compound, system, method, remark, harmonic free energy of adsorption at 10 Pa (200 °C) [eV], harmonic free energy of adsorption at 10 Pa (300 °C) [eV], harmonic free energy of adsorption at 10 Pa (400 °C) [eV]
adsorbed MoF₆ on Mo(111), -, r2SCAN+rVV10//rev-vdW-DF2, the same calculation in rev-vdW-DF2 missed its lab check on binding energies, -3.05, -2.85, -2.65
CH₃CH(CH₃)NHCCH adsorbed on CoSi(100) exposing both Co and Si atoms, -, optB88-vdW//rev-vdW-DF2, the same calculation in rev-vdW-DF2 missed its lab check on binding energies, -1.34, -1.04, -0.74
SiI3CH3 adsorbed on Si-terminated ZrSi2(021) (axes c < a < b), -, r2SCAN+rVV10//rev-vdW-DF2, the same calculation in rev-vdW-DF2 missed its lab check on binding energies, 0.60, 0.87, 1.13
BH₂OC(CH₃)(CHC(CH₃)(O))(ads) on Ir(111), -, rev-vdW-DF2, "this method missed its lab check on binding energies; some starts fell apart, so it may be short-lived", -0.72, -0.42, -0.12
SiCl₂I₂ adsorbed on the Si-terminated NbSi₂(10-12) surface, -, r2SCAN+rVV10//rev-vdW-DF2, the same calculation in rev-vdW-DF2 missed its lab check on binding energies, 0.65, 0.92, 1.18
Ru(dmpd)2 adsorbed on Ru(10-15), "dmpd: 2,4-dimethylpentadienyl", RPBE//rev-vdW-DF2, "the same calculation in rev-vdW-DF2 missed its lab check on binding energies; some starts fell apart, so it may be short-lived", -0.08, 0.21, 0.50
adsorbed [Rh(acac)(CO)₂] on the (111) surface of rhodium, acac: acetylacetonate, rev-vdW-DF2, this method missed its lab check on binding energies, -1.79, -1.47, -1.16
adsorbed WO₃ on W(110), -, r2SCAN+rVV10//rev-vdW-DF2, the same calculation in rev-vdW-DF2 missed its lab check on binding energies, -5.32, -5.05, -4.78
Ru(chd)(CO)3 adsorbed on Al-terminated RuAl(100), "chd: 1,3-cyclohexadiene", r2SCAN+rVV10//rev-vdW-DF2, "the same calculation in rev-vdW-DF2 missed its lab check on binding energies; an adsorbed state has a lower form, perhaps behind a barrier", 0.33, 0.65, 0.97
SiCl₃OH on Si-terminated hexagonal MoSi₂(10-11), -, r2SCAN+rVV10//rev-vdW-DF2, the same calculation in rev-vdW-DF2 missed its lab check on binding energies, 0.70, 0.95, 1.20
NHNH adsorbed on HfN(100) exposing both Hf and N atoms, -, optB88-vdW//rev-vdW-DF2, the same calculation in rev-vdW-DF2 missed its lab check on binding energies; the program warned about an electronic state, -1.96, -1.71, -1.46
"surface-bound PtI₂ on PtSi (011) in the b < a < c axis setting, Si-terminated", -, r2SCAN+rVV10//rev-vdW-DF2, the same calculation in rev-vdW-DF2 missed its lab check on binding energies, -3.67, -3.40, -3.13
adsorbed SiI(CH₃)₃ on Cu(111), -, rev-vdW-DF2, this method missed its lab check on binding energies, 0.55, 0.79, 1.03
NO adsorbed on the Al-terminated Al₃Ta(110) surface, -, rev-vdW-DF2, this method missed its lab check on binding energies, -1.32, -1.06, -0.80
"CH₃CH(CH₃)NH₂* on NiSi(010) (Ni/Si termination, cell with b < a < c)", -, RPBE//rev-vdW-DF2, the same calculation in rev-vdW-DF2 missed its lab check on binding energies, 0.65, 0.91, 1.16
AlH₂(N(CH₃)₂) surface species on Al/Sc-terminated Al₃Sc(111), -, optB88-vdW//rev-vdW-DF2, the same calculation in rev-vdW-DF2 missed its lab check on binding energies, -0.68, -0.40, -0.13